{"formula": "wurtzite GaN with Sr on 4.17% of the cation sites and Ge on 4.17% of the cation sites", "case": "stress-free, one quasi-random Ga44Sr2Ge2N48 cell", "xc": "LDA", "remark": "the same calculation in HSE06 missed its lab check", "calculated band-gap energy (counting any defect levels) [eV]": 1.66}
{"formula": "SrTiO3 perovskite (2 Er_Ti + 1 O vacancy per 8 f.u.)", "case": "lowest arrangement found, stress-free, space group P1", "xc": "DD-PBE0 on r2SCAN+rVV10 geometries", "remark": "not checked against measurements; 4f levels left out", "calculated band-gap energy [eV]": 4.81}
{"formula": "polar orthorhombic (Pca21) Hf0.5Zr0.5O2 with Ce on 12.5% of the cation sites", "case": "clamped to the polar phase's (111) plane at -2% biaxial strain, in its own lowest orientation, one quasi-random Hf14Zr14Ce4O64 cell", "xc": "r2SCAN", "remark": "not checked against measurements", "calculated band-gap energy (counting any defect levels) [eV]": 2.34}
{"formula": "a bilayer of GaSe-type Ga2SeTe (Se-Ga-Ga-Te from the bottom) in AbbA BaaB stacking", "case": "sites lettered from the bottom, anions in capitals", "xc": "LDA", "remark": "not checked against measurements", "calculated band-gap energy [eV]": 0.90}
{"formula": "antipolar orthorhombic Pbca ZrO2 with a thulium cation fraction of 6.25% and a compensating oxygen-vacancy concentration of 1.56% of O sites", "case": "stress-free, one quasi-random Zr30Tm2O63 cell", "xc": "HSE06 on r2SCAN+rVV10 geometries", "remark": "not checked against measurements; 4f levels left out", "calculated band-gap energy (counting any defect levels) [eV]": 4.92}
{"formula": "HfSSe (Se-Hf-S from the bottom) on GaSe bilayer in AbbA BaC stacking", "case": "sites lettered from the bottom, anions in capitals, strained to a common lattice", "xc": "HSE06 on r2SCAN+rVV10 geometries", "remark": "not checked against measurements", "calculated band-gap energy [eV]": 1.42}
{"formula": "TiO2:Bi,F (rutile, 1 Bi_Ti + 1 F_O in 16 f.u.)", "case": "lowest arrangement found, stress-free, space group Fmm2", "xc": "DD-PBE0 on r2SCAN+rVV10 geometries", "remark": "not checked against measurements; the rutile cell can't hold a distortion that may lower it", "calculated band-gap energy [eV]": 2.59}
{"formula": "polar orthorhombic ZrO2 (space group 29) with cation-site Er at 6.25% and compensating O vacancies on 1.56% of the O sublattice", "case": "(001) film at 0% biaxial strain, one quasi-random Zr30Er2O63 cell, uniform polarization reversal with the polar and spacer layers swapping roles", "xc": "HSE06 on r2SCAN+rVV10 geometries", "remark": "4f levels left out", "calculated band-gap energy (at the transition state) [eV]": 5.15}
{"formula": "CaTiO3 perovskite, 1 Ca replaced by K and 1 Ti replaced by Ta, 8 formula units", "case": "one quasi-random cell, stress-free, space group P1", "xc": "DD-PBE0 on r2SCAN+rVV10 geometries", "remark": "not checked against measurements", "calculated band-gap energy [eV]": 3.85}
{"formula": "layered hexagonal AlN co-doped with 8.33 cat% Mg and 8.33 cat% Hf, held flat", "case": "clamped to the wurtzite phase's (0001) plane at -2% biaxial strain, one quasi-random Al40Mg4Hf4N48 cell", "xc": "HSE06 on r2SCAN+rVV10 geometries", "remark": "this method missed its lab check", "calculated band-gap energy (counting any defect levels) [eV]": 3.12}
{"formula": "Zn/Sn co-substituted wurtzite GaN with cation-site fractions of 8.33% Zn and 8.33% Sn", "case": "stress-free, one quasi-random Ga40Zn4Sn4N48 cell, lowest unconstrained path found for polarization reversal in 48 formula units", "xc": "HSE06 on r2SCAN+rVV10 geometries", "calculated band-gap energy (at the transition state) [eV]": 2.19}
{"formula": "Ca/Hf co-substituted wurtzite AlN with cation-site fractions of 16.7% Ca and 16.7% Hf", "case": "(0001) film at -2% biaxial strain, one quasi-random Al32Ca8Hf8N48 cell, lowest unconstrained path found for polarization reversal in 48 formula units", "xc": "HSE06 on r2SCAN+rVV10 geometries", "calculated band-gap energy (at the transition state) [eV]": 3.09}
{"formula": "ZrO2:Ca (6.25 cat%) in the monoclinic P21/c phase with compensating V_O on 3.12% of sites", "case": "clamped to the polar phase's (001) plane at +2% biaxial strain, in its own lowest orientation, one quasi-random Zr30Ca2O62 cell", "xc": "HSE06 on r2SCAN+rVV10 geometries", "remark": "not checked against measurements", "calculated band-gap energy (counting any defect levels) [eV]": 4.95}
{"formula": "Sr5Sn4O13", "sg": "Cmc21", "xc": "HSE06 on r2SCAN+rVV10 geometries", "calculated band-gap energy [eV]": 3.86}
{"formula": "polar orthorhombic (Pca21) Hf0.5Zr0.5O2 with Al on 3.12% of the cation sites and P on 3.12% of the cation sites", "case": "stress-free, one quasi-random Hf15Zr15AlPO64 cell, uniform polarization reversal with oxygen crossing the cation planes, through Pbcm", "xc": "HSE06 on r2SCAN+rVV10 geometries", "calculated band-gap energy (at the transition state) [eV]": 5.50}
{"formula": "layered hexagonal GaN co-doped with 8.33 cat% Ca and 8.33 cat% Zr, held flat", "case": "clamped to the wurtzite phase's (0001) plane at 0% biaxial strain, one quasi-random Ga40Ca4Zr4N48 cell", "xc": "HSE06 on r2SCAN+rVV10 geometries", "remark": "this method missed its lab check", "calculated band-gap energy (counting any defect levels) [eV]": 2.73}
{"formula": "rs-AlN with 4.17 cation% Sb", "case": "stress-free, one quasi-random Al46Sb2N48 cell", "xc": "PBEsol", "remark": "the same calculation in HSE06 missed its lab check", "calculated band-gap energy (counting any defect levels) [eV]": 1.96}
{"formula": "Ca/Hf co-substituted wurtzite GaN with cation-site fractions of 16.7% Ca and 16.7% Hf", "case": "(0001) film at -2% biaxial strain, one quasi-random Ga32Ca8Hf8N48 cell, uniform polarization reversal through the layered hexagonal structure", "xc": "HSE06 on r2SCAN+rVV10 geometries", "calculated band-gap energy (at the transition state) [eV]": 2.58}
{"formula": "Ca/Zr co-substituted wurtzite AlN with cation-site fractions of 8.33% Ca and 8.33% Zr", "case": "(0001) film at 0% biaxial strain, one quasi-random Al40Ca4Zr4N48 cell, uniform polarization reversal through the layered hexagonal structure", "xc": "HSE06 on r2SCAN+rVV10 geometries", "calculated band-gap energy (at the transition state) [eV]": 2.64}
{"formula": "wurtzite AlN with Zr on 6.25% of the cation sites and compensating vacancies on 2.08% of the cation sites", "case": "(0001) film at -2% biaxial strain, one quasi-random Al44Zr3N48 cell, lowest unconstrained path found for polarization reversal in 48 formula units", "xc": "HSE06 on r2SCAN+rVV10 geometries", "calculated band-gap energy (at the transition state) [eV]": 3.84}
{"formula": "polar orthorhombic ZrO2 (space group 29) with cation-site La at 12.5% and compensating O vacancies on 3.12% of the O sublattice", "case": "clamped to the polar phase's (001) plane at -2% biaxial strain, in its own lowest orientation, one quasi-random Zr28La4O62 cell", "xc": "HSE06 on r2SCAN+rVV10 geometries", "remark": "not checked against measurements; the best-oriented polar phase is strongly distorted", "calculated band-gap energy (counting any defect levels) [eV]": 5.22}
{"formula": "perovskite-phase CaTiO3 with Pb occupying 2 of the Ca sites in 8 formula units", "case": "one quasi-random cell, stress-free, space group P42mc", "xc": "PBEsol", "remark": "not checked against measurements", "calculated band-gap energy [eV]": 2.05}
{"formula": "bilayer of GaSe-type GaInS2 (S-Ga-In-S from the bottom) on GaSe in AbbA BccB stacking", "case": "sites lettered from the bottom, anions in capitals, strained to a common lattice", "xc": "HSE06 on r2SCAN+rVV10 geometries", "remark": "not checked against measurements", "calculated band-gap energy [eV]": 2.26}
{"formula": "polar orthorhombic Hf0.5Zr0.5O2 (space group 29) with cation-site Y at 12.5% and compensating O vacancies on 3.12% of the O sublattice", "case": "clamped to the polar phase's (001) plane at -2% biaxial strain, in its own lowest orientation, one quasi-random Hf14Zr14Y4O62 cell", "xc": "HSE06 on r2SCAN+rVV10 geometries", "remark": "not checked against measurements", "calculated band-gap energy (counting any defect levels) [eV]": 5.33}
{"formula": "layered hexagonal (held flat) AlN with Mg on 25% of the cation sites and Hf on 25% of the cation sites, with the dopants confined to every second basal plane", "case": "stress-free, Al24Mg12Hf12N48 cell", "xc": "PBEsol", "remark": "the same calculation in HSE06 missed its lab check", "calculated band-gap energy (counting any defect levels) [eV]": 1.74}
{"formula": "wurtzite GaN with Li on 4.17% of the cation sites and Hf on 8.33% of the cation sites", "case": "stress-free, one quasi-random Ga42Hf4Li2N48 cell, lowest unconstrained path found for polarization reversal in 48 formula units", "xc": "HSE06 on r2SCAN+rVV10 geometries", "calculated band-gap energy (at the transition state) [eV]": 2.74}
{"formula": "polar orthorhombic HfO2 (space group 29) with cation-site Gd at 6.25% and compensating O vacancies on 1.56% of the O sublattice", "case": "clamped to the polar phase's (001) plane at +3% biaxial strain, in its own lowest orientation, one quasi-random Hf30Gd2O63 cell", "xc": "PBEsol", "remark": "not checked against measurements; 4f levels left out", "calculated band-gap energy (counting any defect levels) [eV]": 3.53}
{"formula": "a parallel bilayer of GaSe-type AlSe on ZrS2 in AbC AbbA stacking", "case": "sites lettered from the bottom, anions in capitals, strained to a common lattice", "xc": "LDA", "remark": "not checked against measurements", "calculated band-gap energy [eV]": 0.64}
{"formula": "SnS-type SnSiSSe monolayer with an upper Si–Se sublayer and a lower Sn–S sublayer", "case": "relaxed from a polar start", "xc": "PBEsol", "remark": "not checked against measurements; another form is lower than the polar one", "calculated band-gap energy [eV]": 0.58}
{"formula": "layered hexagonal GaN co-doped with 6.25 cat% Mg and 2.08 cat% W, held flat", "case": "stress-free, one quasi-random Ga44Mg3WN48 cell", "xc": "PBEsol", "remark": "the same calculation in HSE06 missed its lab check", "calculated band-gap energy (counting any defect levels) [eV]": 1.37}
{"formula": "polar orthorhombic ZrO2 (space group 29) with cation-site Be at 3.12% and compensating O vacancies on 1.56% of the O sublattice", "case": "(111) film at 0% biaxial strain, one quasi-random Zr31BeO63 cell, uniform polarization reversal with oxygen crossing the cation planes, through Pbcm", "xc": "HSE06 on r2SCAN+rVV10 geometries", "calculated band-gap energy (at the transition state) [eV]": 4.69}
{"formula": "SnS-structured monolayer SiTe", "case": "relaxed from a polar start", "xc": "HSE06 on r2SCAN+rVV10 geometries", "remark": "not checked against measurements; another form is lower than the polar one", "calculated band-gap energy [eV]": 0.63}